formula; case; method; remark; result
CH3CO on O/Ru(0001) at an O precoverage of 13.8 atoms/nm²; surface cell area 1.02 nm²; r²SCAN+rVV10//rev-vdW-DF2; the same calculation in rev-vdW-DF2 missed its lab check on clean surfaces; "E_f [CH4(g)/H2O(g)/H2(g) reference] 2.99 eV; coverage-induced change in adsorption energy from the clean surface (positive if weaker) 1.46 eV"
atomic H on C-precovered Mo(321) (7.2 C/nm²); surface cell area 1.11 nm²; r²SCAN+rVV10//rev-vdW-DF2; "the same calculation in rev-vdW-DF2 missed its lab check on clean surfaces; the surface itself rearranges"; "formation energy w.r.t. H2 gas -0.76 eV; coverage-induced change in adsorption energy from the clean surface (positive if weaker) 0.14 eV"
IrH(PF3) adsorbed on Ir(111); -; RPBE//rev-vdW-DF2; "the same calculation in rev-vdW-DF2 missed its lab check; some starts fell apart, so it may be short-lived"; ΔE_f [Ir(s), HF(g), PH3(g), H2(g) reference] -1.40 eV
O interstitial in low-density amorphous InGaZnO4 (5.24 g/cm³); at a site where it rests at charge 0 as a peroxide ion, with O bonded to Ga at 1.87 Å, Zn at 2.11 Å, and O bonded to Ga at 1.91 Å, In at 2.54 Å, Fermi level at the conduction band minimum, against ½O2; HISS; "a learned potential made the glass; not checked against measurements, and a related check on crystals missed; one site in one model"; "ΔE_f (charge 0) 1.27 eV; ΔE_f (charge -2) -2.03 eV"
oxygen vacancy near the a-Al2O3/a-InGaZnO4 interface; d = 4.2 Å from interface 2 into a-Al2O3, local coordination 3 × Al, E_F = E_V (a-InGaZnO4), μ ref. O2 molecule; HISS; "one site in one model; not checked against measurements"; ΔE_f, charge state +1 2.22 eV
SiClF adsorbed on Si-terminated TaSi2(10-12); -; r²SCAN+rVV10//rev-vdW-DF2; the same calculation in rev-vdW-DF2 missed its lab check; formation energy relative to HF(g), SiH4(g), HCl(g) and H2(g) -2.58 eV
SiHCl* on Rh(111); -; RPBE//rev-vdW-DF2; the same calculation in rev-vdW-DF2 missed its lab check; E_f [SiH4(g)/HCl(g)/H2(g) reference] -1.84 eV
Cl_O in a-In2O3; E_F = E_C, relative to ½Cl2 and ½O2, O site with In neighbors at 2.09, 2.14, 2.21 and 2.27 Å in the pristine host; DD-PBE0; "a learned potential made the glass; not checked against measurements; one site in one model; a lower form of another sort isn't counted"; ΔE_f (charge +1) 1.98 eV
interstitial N2 molecule in amorphous In-Ga-Zn oxide (In:Ga:Zn = 2:3:1); E_F = E_CBM, with respect to N2(g), site bordering a void, geometry at charge 0: N2 molecule, both N atoms without metal bonds; HSE06 (relaxed in HSE06); "a learned potential made the glass; not checked against measurements; without dispersion; one site in one model"; ΔE_f (charge 0) 0.21 eV
CH3CC adsorbed on Al/Ni-terminated NiAl(110); -; rev-vdW-DF2; this method missed its lab check; formation energy (reference species: CH4(g), H2(g)) 3.53 eV
CCHCC on the Si-terminated PtSi(011) surface (axes b < a < c); -; r²SCAN+rVV10//rev-vdW-DF2; the same calculation in rev-vdW-DF2 missed its lab check; formation energy (reference species: CH4(g), H2(g)) 7.65 eV
SiFI2 adsorbed on the Si-terminated NbSi2(10-12) surface; -; rev-vdW-DF2; "this method missed its lab check; some starts fell apart, so it may be short-lived"; formation energy relative to HF(g), SiH4(g), HI(g) and H2(g) -3.88 eV
SiH2Cl/NiSi(010) (Ni/Si-terminated, axis convention b < a < c); -; RPBE//rev-vdW-DF2; "the same calculation in rev-vdW-DF2 missed its lab check; some starts fell apart, so it may be short-lived"; E_f [SiH4(g)/HCl(g)/H2(g) reference] -1.12 eV
CH3CH(CH2)NC(CH3)NCH(CH3)CH3 adsorbed on Al/Co-terminated CoAl(110); -; rev-vdW-DF2; this method missed its lab check; E_f [CH4(g)/NH3(g)/H2(g) reference] 5.14 eV
COH adsorbed on the Si-terminated NiSi2(111) surface; -; optB88-vdW//rev-vdW-DF2; the same calculation in rev-vdW-DF2 missed its lab check; E_f [CH4(g)/H2O(g)/H2(g) reference] 2.78 eV
CH2CHCH/CoSi2(111) (Si-terminated, Si precoverage 16.1 nm⁻²); surface cell area 1.12 nm²; r²SCAN+rVV10//rev-vdW-DF2; the same calculation in rev-vdW-DF2 missed its lab check on clean surfaces; "formation energy (reference species: CH4(g), H2(g)) 2.76 eV; coverage-induced change in adsorption energy from the clean surface (positive if weaker) -0.11 eV"